DFT results

Formula; Symmetry; Case; Method; Result
C₂TaZr₂; C2/c; -; r2SCAN; "Wulff shape elongation 1.06; particle flatness (Wulff model) 1.02; fractional area of the dominant set of symmetry-equivalent faces on the Wulff polyhedron 58 %; area-averaged γ of the equilibrium crystal shape (ECS) 2.097 J m-2; formation energy at a particle size of 5 nm -0.541 eV atom⁻¹; sphericity of the Wulff shape 0.85"
AlOs; Pm-3m; (211) facet; r2SCAN+rVV10; E_surf 3.0 J m-2
Cd₂MgSe₃; Cc; -; HSE06; calculated band gap 2.2 eV
olivine-type Mg₂Se₄Sn; -; -; HSE06; "calculated min. direct gap 2.37 eV; calculated band gap in the presence of spin-orbit coupling 2.22 eV"